1. RbReCl6 [C2/c]: r2SCAN meta-GGA magnetic Curie temperature 162 K, mean-field ordering temperature 224 K, Weiss constant θ 224 K, width of the magnon spectrum 84 meV
2. LaBiO2S [P3m1]: r2SCAN meta-GGA average QTAIM charge of La 2.05 e, average QTAIM charge of Bi 1.80 e, average QTAIM charge of O -1.31 e, average QTAIM charge of S -1.23 e